trigonal Be$_2$YNbSi$_2$ (space group P$\bar{3}$m1, trigonal); r²SCAN; DOS within ~0.2 eV of E$_F$ 0.197 states/eV per atom
(100) orthorhombic VTaO$_4$ surface (space group Cmmm, orthorhombic), thickness t = 13.2 Å; GGA-PBE; DOS within ~0.2 eV of E$_F$ 0.425 states/eV per atom; spin polarization P close to the Fermi level 74.66 %; largest atomic spin magnetic moment 1.944 μ_B
hcp Cu; LDA; DOS within ~0.2 eV of E$_F$ 0.334 states/eV per atom; mean Fermi velocity ⟨v$_F$⟩ 9.661 10⁵ m/s
(100) orthorhombic IrPtGeSi surface (space group Pmn2$_1$, orthorhombic), thickness t = 5.4 Å; optB88-vdW; DOS within ~0.2 eV of E$_F$ 0.419 states/eV per atom
(010) orthorhombic W$_2$GeSi$_3$ surface (space group Amm2, orthorhombic), thickness t = 6.9 Å; GGA-PBE; DOS within ~0.2 eV of E$_F$ 0.646 states/eV per atom
(11$\bar{2}$0) rhombohedral PbSiGe$_2$ surface (space group R3m, rhombohedral), thickness t = 8.3 Å; PBEsol+D3(BJ) (remark: doubtful); DOS within ~0.2 eV of E$_F$ 0.234 states/eV per atom
beta-tin Si (space group I41/amd), (110) surface, 6.8 Å film; SCC-DFTB (tight binding) (remark: doubtful: the k-mesh, or the interpolation on it, may be too coarse); DOS within ~0.2 eV of E$_F$ 0.545 states/eV per atom
(11$\bar{2}$0) NiAs-type PtSn surface (space group P6$_3$/mmc, hexagonal), thickness t = 4.1 Å; GGA-PBEsol; DOS within ~0.2 eV of E$_F$ 0.543 states/eV per atom
(10$\bar{1}$0) MgZn2-type Be$_2$Cr surface, thickness t = 7.3 Å; GGA-PBE (remark: doubtful); DOS within ~0.2 eV of E$_F$ 0.590 states/eV per atom
RhPd2, (0001) film, about 14 Å thick ({111} on the underlying cubic axes), with Ni for the outermost Pd; r2SCAN+rVV10; DOS within ~0.2 eV of E$_F$ 1.067 states/eV per atom; spin polarization P close to the Fermi level -58.01 %; largest atomic spin magnetic moment 1.118 μ_B
(111) L12 MnNi$_3$ surface, thickness t = 6.2 Å; GGA-PBEsol; DOS within ~0.2 eV of E$_F$ 1.323 states/eV per atom; spin polarization P close to the Fermi level -35.54 %; largest atomic spin magnetic moment 3.646 μ_B
monoclinic InVSe$_4$ (space group P2/m, monoclinic); LDA; DOS within ~0.2 eV of E$_F$ 0.588 states/eV per atom; largest atomic spin magnetic moment 0.000 μ_B
(11$\bar{2}$0) rhombohedral RuIr surface (space group R$\bar{3}$m, rhombohedral), thickness t = 8.1 Å; LDA; DOS within ~0.2 eV of E$_F$ 1.411 states/eV per atom
hcp Y (space group P6$_3$/mmc, hexagonal); GGA-PBE; DOS within ~0.2 eV of E$_F$ 1.943 states/eV per atom; mean Fermi velocity ⟨v$_F$⟩ 2.593 10⁵ m/s
(100) orthorhombic RuPt surface (space group Pmn2$_1$, orthorhombic), thickness t = 8.2 Å; GGA-PBEsol; DOS within ~0.2 eV of E$_F$ 1.457 states/eV per atom
(001) orthorhombic TaW$_2$ surface (space group Fmmm, orthorhombic), thickness t = 6.7 Å; GGA-PBE; DOS within ~0.2 eV of E$_F$ 0.873 states/eV per atom
(110) tetragonal FeCo$_4$ surface (space group I4/mmm, tetragonal), thickness t = 3.5 Å; GGA-PBE (remark: doubtful); DOS within ~0.2 eV of E$_F$ 1.238 states/eV per atom
FeVS2Te2 (space group Cm); PBE+D3(BJ); DOS within ~0.2 eV of E$_F$ 0.507 states/eV per atom; spin polarization P close to the Fermi level -3.38 %; largest atomic spin magnetic moment 1.131 μ_B
(111) bcc Fe surface, thickness t = 4.1 Å; GGA-PBE (remark: doubtful); DOS within ~0.2 eV of E$_F$ 1.051 states/eV per atom
PdIn2, (010) film, about 7 Å thick ({100} on the underlying tetragonal axes), with Au for the outermost In; LDA (remark: doubtful); DOS within ~0.2 eV of E$_F$ 0.449 states/eV per atom
(110) cubic Mn surface (space group Fm$\bar{3}$m, cubic), thickness t = 13.5 Å; r²SCAN (remark: doubtful); DOS within ~0.2 eV of E$_F$ 1.317 states/eV per atom
(110) tetragonal Ru$_2$Co$_3$Si$_5$ surface (space group P4/mmm, tetragonal), thickness t = 6.1 Å; GGA-PBE (remark: doubtful); DOS within ~0.2 eV of E$_F$ 0.439 states/eV per atom
orthorhombic CaSb$_2$ (space group Cmcm, orthorhombic); GGA-PBEsol; DOS within ~0.2 eV of E$_F$ 0.334 states/eV per atom
L12 AuCu3 (space group Pm-3m); PW91; DOS within ~0.2 eV of E$_F$ 0.278 states/eV per atom